monoclinic TiZr3Ge2O12 (C2, #5) / r2SCAN / calculated density 5.75 g/cm^3 / energy relative to competing phases 0 meV/atom / cohesion energy 6.58 eV/atom